First-principles data

PtTiSe₂Te₂ in P3m1, +1.5% strain applied along the [11̄00] axis / rev-vdW-DF2 / mean atomic volume 24.2 Å³/atom
VNi7 in Fm-3m, +3% biaxial strain in the (001) plane / DFT (LDA) (remark: doubtful) / mean atomic volume 10.4 Å³/atom
RbK5P2 in P3m1 / DFT (r2SCAN) / mean atomic volume 35.9 Å³/atom
O1-NiO₂ in P3̄m1 / r2SCAN+D3(BJ) / unit-cell edge length a 2.780 Å / cell parameter along the c axis 4.350 Å / ρ 5.171 g/cm3 / average nearest-neighbor distance 1.861 Å
CoRhSr₂Si₂ in P4̄m2, +3.6% equibiaxial strain in (001) / revTPSS / density of electronic states g(E) within roughly 0.2 eV on either side of the Fermi level 0.697 states/eV per atom
ZrHf₃O₈ in R3̄m / MACE-MPA-0+D3(BJ) (machine-learned potential) / compression modulus 254 GPa
Pd₉FeTi₂ in P4/mmm / hybrid DFT (HSE06) / magnetization M 0.39 μ_B/atom
Hf₃SiO in Cmcm, 1.5 GPa / DFT (r2SCAN) / mean atomic volume 15.6 Å³/atom
Lu2Co3NiSi4 in C222 / hybrid DFT (HSE06) (remark: doubtful: it includes the strain energy of another functional's geometry) / formation enthalpy -0.69 eV per atom
SiGe11 in C222 / GFN1-xTB (tight binding) / compression modulus 69 GPa
Cu₂Se₃ in Cmcm, (010)-plane biaxial strain: +2.4%, cell clamped out of plane / r2SCAN+rVV10 / density of electronic states g(E) within roughly 0.2 eV on either side of the Fermi level 0.507 states/eV per atom / strain energy 6.586 meV/atom / mean in-plane stress σ_∥ (positive = tensile) 2.038 GPa
HgCd₂SeTe₂ in Imm2 / AM05 / density of electronic states g(E) within roughly 0.2 eV on either side of the Fermi level 0.476 states/eV per atom
AlIn₄P₄As in R3m, +2% equibiaxial strain in (112̄0) / DFT (r2SCAN) / mean atomic volume 25.8 Å³/atom
InAu₃ in I4/mmm / DFT (r2SCAN) / density of electronic states g(E) within roughly 0.2 eV on either side of the Fermi level 0.296 states/eV per atom / average band velocity magnitude at E_F 11.57 10⁵ m/s
BiAgOSe in P4/nmm / SevenNet-l3i5 (machine-learned potential) / formation enthalpy -0.64 eV per atom
TiCl₂ in Fmm2 / HSE06+D3 / maximum first-shell bond length around titanium 2.435 Å
L12 Rh₃V, +0.8% equibiaxial strain in (001) / PBEsol+SOC (remark: doubtful: the average over energy may be far from the value at the Fermi level itself, and can even change the other way) / density of electronic states g(E) within roughly 0.2 eV on either side of the Fermi level 0.624 states/eV per atom
CrAsS₄, ultrathin sheet, at the lattice parameters of CrPS₄ / hybrid DFT (HSE06) / ionization potential 6.57 eV
AlInAs₂ in P3m1, (112̄0)-plane biaxial strain: -3%, cell clamped out of plane / hybrid DFT (HSE06) (remark: without LO-TO splitting) / highest optical phonon frequency at Γ 378 cm-1
AlGa₃N₂Sb₂ in Pm / DFT (r2SCAN) / reflectance at 589 nm 49.70 % / refractive index at 589 nm 2.194 / extinction coefficient k at 589 nm 2.691 / refractive index at 193 nm 1.381 / extinction coefficient k at 193 nm 1.995
Al₂In₃NSb₄ in C2 / DFT (r2SCAN) / median photon energy of the optical transitions 3.071 eV
RuMo₃CN in Imm2, +0.5% strain applied along the [100] axis / MACE-MPA-0 (machine-learned potential) / strain energy 0.266 meV/atom / stress along the uniaxial loading direction (positive for tension) 1.441 GPa
Mg₄SSeTe₂ in C2/m / SevenNet-0 (machine-learned potential) / lowest zone-centre optic mode frequency (negative when imaginary) 55.94 cm-1
Pt₂Zr₂Se₅Te₃ in P3m1 / DFT (LDA) / density of electronic states g(E) within roughly 0.4 eV on either side of the Fermi level 0.331 states/eV per atom